{"compound": "YPdZn4", "space_group": "F-43m", "system": "Hf substituting for Y, 1 in 4", "method": "OFR2", "remark": "doubtful: the cells may differ in a second way, such as a distortion that only some of them made, so their differences needn't come from the stated change", "mean density of states in a window of roughly ±0.4 eV centred on E_F [states/eV per atom]": 0.556}
{"compound": "SrCoO2Br", "space_group": "Cmcm", "system": "Te(Br), site fraction 1/6", "method": "DFT-PBEsol", "mean density of states in a window of roughly ±0.4 eV centred on E_F [states/eV per atom]": 0.546, "electron spin polarization in an energy window around E_F [%]": -78.43, "net spin magnetisation per cell [μ_B]": 10.93, "highest spin magnetic moment among all atomic sites [μ_B]": 1.537}
{"compound": "Ti2HfCN2", "space_group": "P-3m1", "system": "O(N) (site 3 of 3), site fraction 1/16", "method": "HISS", "mean density of states in a window of roughly ±0.4 eV centred on E_F [states/eV per atom]": 0.258}
{"compound": "Zr2WCr3", "space_group": "R-3m", "method": "rSCAN", "mean density of states in a window of roughly ±0.4 eV centred on E_F [states/eV per atom]": 0.718}